DFT results

crystal; case; method; remark; core-level C 1s binding energy (from the vacuum level of the adsorbate-free surface, calibrated to one measured line) [eV]
amine-functionalized monoclinic HfO2(001) bearing 3.8 bridging NH2 and 3.8 bridging OH groups per square nanometer; "C atom (in C8H25HfN4; bonded to 3 H and N; one of 8 alike) of reacted Hf(NMe2)4 (turned into C8H25HfN4 (with H from the slab, on N and O)), adsorption density 0.95 nm⁻²"; r2SCAN ΔSCF on r2SCAN+rVV10 geometries; "its lab check passed, but had no case like this; the surface is metastable, as it has a lower form; other products may be lower"; 289.60
F-terminated α-cristobalite SiO2(101) (4.9 F/nm²); "C atom (bonded to 3 H and N; one of 8 alike) of intact adsorbed Zr(NMe2)4, adsorption density 0.61 nm⁻²"; PBEsol ΔSCF on r2SCAN+rVV10 geometries; "its lab check passed, but had no case like this; at best metastable, as a reacted form is lower"; 291.36
amorphous Al2O3 with 7.2 OH per nm²; "C atom (in C12H33N4Zr; bonded to 3 H and N; one of 4 alike) of reacted Zr(NEtMe)4 (turned into C12H33N4Zr (with H from the slab, on O)), coverage 0.45 per nm²"; HSE06 ΔSCF on r2SCAN+rVV10 geometries; "its lab check passed, but had no case like this; one small patch, and a learned potential made the glass; the surface is metastable, as it has a lower form; other products may be lower"; 290.86